First-principles data

Q: What does r2SCAN+rVV10 give for orthorhombic In4S3 in Pnnm, no. 58?
A: The K0 is 36 GPa.

Task: estimate the r2SCAN with spin–orbit coupling result for monoclinic BaH2Te2O8 in P21/c, no. 14.
Answer: Eg (r2SCAN+SOC) 3.17 eV